Simulation summary

Crystal  Case  Theory  Remark  Result
pristine W(110)  reaction [C2H3O2]* + Mo(C6H6)2 → [C2H3O2]Mo(C6H6)* + C6H6 at a full inhibitor layer of acetic acid (bound by AcOH → C2H3O2* + ½ H2; 7.4 per nm²), supercell area 1.48 nm², p_gas = 10 Pa  transition-state theory on optB88-vdW//r2SCAN+rVV10  not checked against measurements; with estimated vibrations  Arrhenius activation energy for desorption of the gaseous product at 250 °C 0.76 eV; base-10 logarithm of the product desorption rate constant in s⁻¹ at 250 °C 9.3
methylated amorphous SiO2 (a model of SiOCH), with 2.8 Si-CH3 and 1.4 OH per nm²  reaction OH* + OctPO3H2 → C8H18O3P* + H2O (OctPO3H2 = octylphosphonic acid), 2.90 nm² cell, gas at 10 Pa  transition-state theory on ωB97M-V//r2SCAN+rVV10  not checked against measurements; one patch of a glass that a learned potential made; the slab may have a lower form  Arrhenius activation energy for desorption of the gaseous product at 250 °C 0.38 eV; base-10 logarithm of the product desorption rate constant in s⁻¹ at 250 °C 11.5
non-crystalline HfO₂ with 6.7 surface OH groups per square nanometer  reaction O-H* + Hf(MeCp)2Me(OMe) → O-Hf(MeCp)2Me* + MeOH (Hf(MeCp)2Me(OMe) = methoxo(methyl)bis(methylcyclopentadienyl)hafnium) at a full inhibitor layer of aniline (bound by aniline + OH* → C6H6N* + H2O; 4.2 per nm²), less one molecule per cell,, supercell area 1.19 nm², p_gas = 10 Pa  transition-state theory on HSE06-D3(BJ)//r2SCAN+rVV10  not checked against measurements; a surface atom is drawn up, over an unknown barrier; one patch of a glass that a learned potential made; with estimated vibrations  Arrhenius activation energy for desorption of the gaseous product at 250 °C 0.30 eV; base-10 logarithm of the product desorption rate constant in s⁻¹ at 250 °C 12.8
amorphous Si3N4 with 4.3 NH2 and 4.3 NH per nm², carrying the product of N-H* + Ru(C6H6)(chd) → N-Ru(C6H6)(chd·H)*  reaction Ru(C6H6)(chd·H)* + H2 → Ru(chd·H)(H2)* + C6H6 (with the co-reactant's H-H bond parted), supercell area 1.16 nm², p_gas = 10 Pa  transition-state theory on optB88-vdW//r2SCAN+rVV10  not checked against measurements; its edge-sharing tetrahedra may be unusually reactive; one patch of a glass that a learned potential made; the precursor's own reaction is doubtful; the slab has a lower form  Arrhenius activation energy for desorption of the gaseous product at 250 °C 0.93 eV; base-10 logarithm of the product desorption rate constant in s⁻¹ at 250 °C 7.3
amorphous WO3 with 4.1 OH per nm² (a model of tungsten's native oxide)  reaction O-H* + HfI4 → O-HfI3* + HI, 1.46 nm² cell, gas at 10 Pa  transition-state theory on optB88-vdW//r2SCAN+rVV10  not checked against measurements; one patch of a glass that a learned potential made  Arrhenius activation energy for desorption of the gaseous product at 250 °C 0.36 eV; base-10 logarithm of the product desorption rate constant in s⁻¹ at 250 °C 11.1
H-terminated Si(100)-(2×1), one H per surface dimer atom  reaction Si-H* + HfCl4 → Si-Cl* + HfHCl3, supercell area 1.18 nm², p_gas = 10 Pa  transition-state theory on r2SCAN+rVV10  not checked against measurements  Arrhenius activation energy for desorption of the gaseous product at 250 °C 0.58 eV; log10 A (s⁻¹) for desorption of the gaseous product at 250 °C 17.4; base-10 logarithm of the product desorption rate constant in s⁻¹ at 250 °C 11.9
amorphous Al2O3 with 7.2 OH per nm²  reaction [C6H5S]* + MoO2Cl2 → Cl* + [C6H5S]MoO2Cl at a full inhibitor layer of benzenethiol (bound by PhSH + OH* → C6H5S* + H2O; 2.7 per nm²), less one molecule per cell,, 1.11 nm² cell, gas at 10 Pa  transition-state theory on r2SCAN+rVV10  not checked against measurements; one patch of a glass that a learned potential made; the slab has a lower form; with estimated vibrations  Arrhenius activation energy for desorption of the gaseous product at 400 °C 0.69 eV; log10 A (s⁻¹) for desorption of the gaseous product at 400 °C 18.3; base-10 logarithm of the product desorption rate constant in s⁻¹ at 400 °C 13.1
Co native oxide surface model: wurtzite CoO(0001), 5.7 OH/nm², all bridging  reaction OH* + Hacac → acac* + H2O (Hacac = acetylacetone (enol)), supercell area 1.40 nm², p_gas = 10 Pa  transition-state theory on HSE06-D3(BJ)//r2SCAN+rVV10  not checked against measurements  Arrhenius activation energy for desorption of the gaseous product at 250 °C 0.85 eV; base-10 logarithm of the product desorption rate constant in s⁻¹ at 250 °C 7.9